1. S_Ni at the Σ5(210)[001] STGB in NiAl (CsCl structure), solute coverage 1.36 atoms/nm²: PBEsol (remark: not checked against measurements) segregation energy from the same sort of site in bulk NiAl (negative if bound) (most stable site) -1.33 eV